Simulation summary

GeSn6C (No. 38) | PBEsol | volume per atom 27.9 A^3/atom
Pt2RuNiSi4 (No. 6) | r²SCAN | calculated VBM–CBM gap 0.00 eV
SrCaCu2As2 (No. 164), under uniaxial strain of +1.5% in the [0001] direction | LDA | electronic DOS in a window of about ±0.2 eV centered on the Fermi energy 0.141 states/eV per atom
CdZn4S2Se3 (No. 44), (100)-plane biaxial strain: -2% | PBEsol+D3(BJ) | electron effective mass 0.13 mₑ
Pb3Ge5Se2Te6 (No. 8), under uniaxial strain of +1% in the [100] direction | PBEsol (remark: doubtful: the gap is so narrow that the bands may be inverted) | harmonic average of the effective mass of holes over crystal directions 0.121 mₑ
La2Co2PbGe3Si2 (No. 46) | MACE-MPA-0 (machine-learned potential) | K0 89 GPa
W2Si (No. 162) | PET-OMAD-S (machine-learned potential) | volume per atom 17.4 A^3/atom
AuAlSe2 (No. 122) | AM05 (remark: doubtful: the gap is so narrow that the bands may be inverted) | electron effective mass 0.05 mₑ
CaCd2SSe2 (No. 44) | r²SCAN | formation energy from the elements -1.20 eV atom⁻¹
Y3Ni2AuAl3 (No. 189) | PBEsol | electronic DOS in a window of about ±0.2 eV centered on the Fermi energy 0.722 states/eV per atom
TiPt2Al (P4/mmm) | PBEsol | volume per atom 14.6 A^3/atom
V2MoO8 (C2/m), at 8 GPa | HSE06 | calculated VBM–CBM gap 0.90 eV